Computed values

Calculations on hexagonal AlW$_{2}$C [P6$_{3}$/mmc] with TM yield a calculated electronic band gap of 0.00 eV.
Calculations on tetragonal Zn$_{2}$AuPtLa [P4/nmm] with r2SCAN yield a formation energy from the elements of -0.76 eV atom⁻¹.
With PBEsol, we obtain for orthorhombic Hg$_{3}$BeSeTe$_{3}$ [Amm2] (at p = 1 GPa) an average volume per atom of 29.1 Å^3/atom.
Calculations on NaTiSe4 [P21/c] (+2% biaxial strain in the (010) plane) with LDA yield an elastic strain energy of 3.634 meV per atom and an average in-plane normal stress (+ tensile, − compressive) of 1.237 GPa.
With r2SCAN+SOC, we obtain for tetragonal PbSi$_{3}$ [P$\bar{4}$m2] (remark: doubtful: it includes the strain energy of another functional's geometry) a formation energy from the elements of 0.33 eV atom⁻¹.
Calculations on YScGaN3 [Imm2] (at 10 GPa) with PBEsol yield an electron band mass of 0.32 m0.
Calculations on orthorhombic In$_{2}$Cu$_{2}$Au$_{7}$ [Immm] (-1.5% isotropic strain within the (001) plane) with PBEsol yield an average volume per atom of 17.2 Å^3/atom.
Calculations on hexagonal Mo$_{2}$TaTe$_{6}$ [P$\bar{6}$m2] with rev-vdW-DF2 yield an average volume per atom of 26.8 Å^3/atom.
With SevenNet-0 (machine-learned potential), we obtain for orthorhombic In$_{5}$La$_{4}$Te$_{13}$ [Pbam] a bulk modulus K of 40 GPa.
With HSE06, we obtain for monoclinic MoCa$_{2}$O$_{5}$ [C2] (-1.5% isotropic strain within the (001) plane) a calculated direct band gap of 4.607 eV, an elastic strain energy of 2.979 meV per atom and an average in-plane normal stress (+ tensile, − compressive) of -1.870 GPa.
Calculations on cubic CrInCs$_{2}$Cl$_{6}$ [Fm$\bar{3}$m] with HSE06 (remark: not the ground state) yield a calculated electronic band gap of 2.31 eV.
Calculations on tetragonal PbAgSeBr [P4/nmm] with MACE-MPA-0 (machine-learned potential) (remark: doubtful: it includes the strain energy of another functional's geometry) yield a formation energy from the elements of -0.20 eV atom⁻¹.